Computed values

## zinc-blende AsGa in #216, S–O complex (S_As–O_As), charge +1, spin 1/2, about Cs symmetry, nucleus: Ga with 4 As at 2.45 Å, 4.08 Å from the atom with the most spin, mean of 2 alike
r²SCAN on HSE06 geometries results
remark: this charge is never the stable one; the isotropic part lacks core polarization; in a test radical the isotropic part was over 25% off the all-electron value
A_iso(⁶⁹Ga): 81.0 MHz
anisotropic part (A∥ − a_iso)/2 of the ⁶⁹Ga hyperfine interaction: 6.62 MHz

## missing Si atom close to the Al₂O₃/Si(001) heterointerface, interface 1, Al₂O₃ against the upper (001) face of Si, 8.6 Å into the Si, site bonded to 4 Si, Fermi level set to the Si valence-band maximum, relative to Si
r²SCAN results
remark: one site in one model; a nearby site is lower; a lower state of another sort isn't counted; not checked against measurements
ΔEf, charge state +2: 4.26 eV
ΔEf, charge state +1: 3.83 eV
ΔEf, charge state 0: 3.90 eV

## non-crystalline In-Ga oxide of metal composition In:Ga = 3:1, O atom (bonded to 3 In at 2.04 to 2.14 Å), pristine structure from quench run 6
HSE06 on r²SCAN geometries results
remark: such values missed their lab check; a learned potential made the glass
¹⁷O quadrupolar coupling constant C_Q: 5.22 MHz

## initially bare Co(0001), after adsorbing 6.3 Cl per nm², 0.63 nm² cell
r²SCAN+rVV10 results
remark: from a provisional projection
mean Cl-Co ICOHP (added Cl bonded to 3 Co, in an hcp hollow): -1.52 eV
mean Cl-Co bond order ICOBI (added Cl bonded to 3 Co, in an hcp hollow): 0.22

## W(110) (clean surface), N atom (in C8H21N2Si; bonded to 2 C and Si) of reacted SiH2(NEt2)2 (split into C8H21N2Si (on W) and H (on W)), surface coverage 0.67 nm⁻²
r²SCAN ΔSCF on r²SCAN+rVV10 geometries results
remark: not checked against measurements; other products may be lower
core-level N 1s binding-energy shift (relative to N bonded to 2 C and Si in gaseous SiH2(NEt2)2, after adding the adsorbate-free surface's work function): -0.25 eV
initial-state part of the N 1s shift (relative to N bonded to 2 C and Si in gaseous SiH2(NEt2)2, after adding the adsorbate-free surface's work function): 1.54 eV
final-state (screening) part of the N 1s shift (relative to N bonded to 2 C and Si in gaseous SiH2(NEt2)2, after adding the adsorbate-free surface's work function): -1.79 eV

## CdMg₃Te₄ in #215, Fe-for-Cd substitution, chemically ordered alloy
DD-RSH-CAM results
remark: this method missed its lab check on levels
emission FWHM at room temperature for electron capture in charge state +1: 0.30 eV

## Ni in Fm-3m, in shear on (001) along [110], other stresses relaxed
PBEsol results
remark: past the first instability in PBEsol
change in volume when sheared to 17.5% strain: 2.2 %
change in volume when sheared to 21% strain: 3.0 %
change in volume when sheared to 24.5% strain: 3.8 %
change in volume when sheared to 28% strain: 4.4 %

## fcc Cu Σ11 (113)[11̄0] symmetric tilt grain boundary containing Re solute, A = 0.85 nm² per solute
RPBE results
remark: only its sign in r2SCAN was checked against measurements
Rice-Wang change in work of separation per solute atom, solute at its most stable site on either fracture surface (negative if embrittling): -0.10 eV

## decomposition of chemisorbed or physisorbed CH₃CCH to surface-bound CH₂CCH and H on Co/Si-terminated CoSi₂(110)
r²SCAN+rVV10//rev-vdW-DF2 results
remark: the same calculation in rev-vdW-DF2 missed its lab check
forward activation barrier from the adsorbed reactant: 1.26 eV
ETS − E(gas-phase reactant): -1.61 eV

## a-Ta₂O₅, one Kr atom, at one cell's bottleneck, in a ring of 6 Ta and 6 O atoms, centred 1.27 Å from the nearest atom of the undisturbed glass, closest contact Kr to O 2.65 Å
r²SCAN+rVV10 results
remark: not checked against measurements; a learned potential made the glass; bonds of the glass change
permeation activation energy EP (maximum along the most favorable pathway through the glass, measured from the free gas): 3.84 eV
migration energy Em (deepest site to the peak of the lowest-barrier path across the glass): 4.20 eV
ZPVE contribution to the permeation energy barrier: 0.03 eV

## platinum interstitial in amorphous Si₂N₂O, defect charge +2, EF at mid-gap, mean over cells (lowest-energy site in each)
DD-PBE0 on r²SCAN geometries results
remark: not checked against measurements; a learned potential made the glass; the guest binds to a flaw of the glass in some cells
insertion energy relative to an isolated Pt atom: -0.37 eV

## amorphous indium gallium zinc oxide with an atomic ratio of In:Ga:Zn = 1:1:2, O atom (bonded to 1 Ga and 2 Zn; 3.44 Å from the defect) at an O vacancy with one H 3.1 Å away (charge -1; as H on metal; the missing O was bonded to 2 Ga and 1 Zn; the metals nearest to the vacant site are In at 1.8 Å, Zn at 2.1 Å, Ga at 2.7 Å, In at 3.0 Å and Ga at 3.1 Å)
r²SCAN results
remark: not checked against measurements; a learned potential made the glass; it may ionize in a larger cell; metals trap two of the electrons, and in HSE06 such forms are almost never as stable as charge +1; without the cell's charged background, about 0.2 eV higher per unit of positive charge; with the core hole its sign may differ
initial-state O 1s core-level binding energy shift relative to the O average in the defect-free film: -0.14 eV
initial-state chemical shift of the O 1s XPS binding energy from the same atom's defect-free value: -0.11 eV

## α-quartz O₂Si, vacancy–C complex (V_O–C_O), spin state with total moment 1 μB for defect charge +1 and 2 μB for defect charge 0
HSE06 results
remark: the spin is unsure; a lower electronic state was found; such values missed their lab check
Franck–Condon relaxation energy in charge state +1 after a vertical transition from charge state 0: 2.22 eV
Huang-Rhys parameter for charge state +1, from the relaxed geometry of charge state 0: 58
effective harmonic phonon energy of the q = +1 potential energy curve in the +1/0 configuration coordinate diagram: 34 meV
Franck–Condon relaxation energy in charge state 0 after a vertical transition from charge state +1: 2.84 eV
Huang-Rhys parameter for charge state 0, from the relaxed geometry of charge state +1: 54
effective harmonic phonon energy of the q = 0 potential energy curve in the +1/0 configuration coordinate diagram: 49 meV

## Cu_Si substitutional defect at the (114) symmetric [11̄0]-tilt grain boundary in C11b WSi₂, Si substitutional site, 1.7 Å off the boundary plane, 1 solute/0.82 nm²
r²SCAN results
remark: not checked against measurements
impurity segregation energy with respect to a substitutional lattice site in bulk WSi₂ (negative if bound): -0.52 eV

## Ge substituted at the Ru position in non-crystalline Ru₅₀Ti₅₀, unweighted average over sites
PBEsol on r²SCAN geometries results
remark: the same calculation in r2SCAN missed its lab check; a learned potential made the glass; sites were chosen for an easy hop of the host's atom
Q − Q_self for the vacancy hop, with Ru as the self-diffusing atom (barrier difference less binding): -0.27 eV

## bond scission in Ir(CH₂CHCH₂)₃* to give Ir(CH₂CHCH₂)₂* and CH₂CHCH₂* on Ir(111) with a pre-existing CO adlayer of density 5.6 nm⁻², slab cell with a surface area of 1.61 nm²
rev-vdW-DF2 results
remark: this method missed its lab check on clean surfaces' barriers; the barrier may be too high, as the path starts above the reactants' lowest state; no saddle was found on the path; it binds differently on the clean surface; the clean surface's value is doubtful
E_max(covered) − E_max(clean) along the proposed path, each referenced to the gas: 0.59 eV